ScAl2B3N6 in P31m / WC / formation energy from the elements -0.97 eV/atom
HfSe2 in Pca21, No. 29 / DFT-PBEsol / volume per atom 22.1 Å³/atom
CoPt2Al4 in R-3m, No. 166, (0001) surface plane, d_slab = 13.5 Å / HSEsol+SOC / theoretical energy band gap 0.00 eV
BeZn3Se4 in R3m, No. 160, (11-20) surface plane, d_slab = 3.9 Å / HISS / ionisation energy 6.93 eV
NbIr in P4/mmm, No. 123, (101) surface plane, d_slab = 9.1 Å / rVV10 (remark: doubtful: it includes the strain energy of another functional's geometry) / E_surf 2.56 J/m2
CoPtNi3Al3 in P4mm, No. 99 / r²SCAN+rVV10 / average DOS within approximately ±0.4 eV of the Fermi level 0.655 states/eV per atom
ordered ZnGa1.5Al1.25In0.25 in C2/m, No. 12 / DFT-PBEsol / mean Al–neighbor distance (12 nearest neighbors) 2.883 Å / mean In–neighbor distance (12 nearest neighbors) 2.956 Å
Ti8C3N2 in C2/m, Nb substituting for Ti (next to 3 C and 1 N), 1 in 16 / r²SCAN+rVV10+SOC (remark: doubtful: it includes the strain energy of another functional's geometry) / ΔE_sub 0.48 eV
PtI2Br in C2/c, No. 15 / DFT-r2SCAN / conduction-band effective mass 0.43 m0
HfZr4TiN6 in P3m1, No. 156 / DFT-HSE06 / average DOS within approximately ±0.4 eV of the Fermi level 0.291 states/eV per atom
vacancy-ordered double perovskite Rb2PdBr6, (110) surface plane, d_slab = 14.6 Å / TASK / ionisation energy 6.83 eV
Ba4SbTe2Br in I4/mmm, No. 139 / MACE-MPA-0 (machine-learned potential) / volume per atom 43.8 Å³/atom
ordered Ta2Se0.75S0.25 in I4mm, No. 107 / rev-vdW-DF2 / formation energy from the elements -0.50 eV/atom
MgLaCu2, thin film exposing the (10-10) face, ≈8 Å thick, Cu → Ag substitution at the outermost Cu sites / DFT-r2SCAN / workfunction 3.23 eV
ordered Cd0.5Zn0.5Te in Cm, No. 8, Al at the Zn position (site 3 of 4), site fraction 1/12 / DFT-r2SCAN / unit-cell parameter a 7.782 Å / unit cell dimension b 4.489 Å / c-axis length 29.50 Å / mean dopant–neighbour distance over the 4 closest atoms 2.718 Å / per-atom volume change ΔV/V0 0.770 %
Ta5C2N3 in Cm, No. 8, Nb at the Ta position (site 5 of 5), site fraction 1/15 / HSEsol+SOC / average DOS within approximately ±0.4 eV of the Fermi level 0.382 states/eV per atom